O10Pb4Zr3 (I4/mmm, tetragonal) was studied in mTASK, where its directionally averaged hole effective mass (harmonic mean) equals 0.678 m₀.

Within DFT (PBEsol), HfScB4 (P6/mmm) (1 + 1 superlattice) is found to have a calculated band gap of 0.00 eV.